Simulation summary

At the HSE06+D3(BJ)//r²SCAN+rVV10 level, Au_6 cluster on monolayer MoS$_2$ (lowest-energy structure found, unreacted with the surface) (remark: the same calculation in r2SCAN+rVV10 missed its lab check; the flat form isn't level) shows a binding energy per atom against isolated adatoms (positive if bound) of 1.39 eV, a binding energy per atom against free atoms (positive if bound) of 2.34 eV and an energy to split into adsorbed clusters of 4 and 2 atoms of 1.75 eV.
At the DFT-PBEsol level, 3-atom Al nucleus on H-terminated Si(111) (1 H per top Si) (lowest-energy structure found, unreacted with the surface) (remark: the same calculation in r2SCAN+rVV10 missed its lab check; rests on an intact structure that is metastable against reacting with the surface; the flat form may be barely stable, or a saddle; the flat form isn't level) shows a binding energy per atom against isolated adatoms (positive if bound) of 0.52 eV, an energy to detach one atom as an isolated adatom of 0.84 eV, an energy per atom relative to the bulk metal of 1.92 eV and a binding energy per atom against free atoms (positive if bound) of 1.88 eV.
At the DFT-PBEsol level, Bi ad-cluster of 4 atoms on Cu(100) (lowest-energy structure found, unreacted with the surface) (remark: the same calculation in r2SCAN+rVV10 missed its lab check) shows a binding energy per atom against isolated adatoms (positive if bound) of 0.15 eV, an energy to detach one atom as an isolated adatom of 0.32 eV, a binding energy per atom against free atoms (positive if bound) of 3.82 eV and an energy to split into adsorbed clusters of 2 and 2 atoms of 0.15 eV.
According to DFT-PBEsol, Ru_3 adsorbed on pristine rutile TiO$_2$(110) (lowest-energy structure found, unreacted with the surface) (remark: the same calculation in r2SCAN+rVV10 missed its lab check; depends on the slab's thickness) has a binding energy per atom against isolated adatoms (positive if bound) of 1.33 eV, an energy to detach one atom as an isolated adatom of 1.52 eV, an energy per atom relative to the bulk metal of 3.13 eV and a binding energy per atom against free atoms (positive if bound) of 4.64 eV.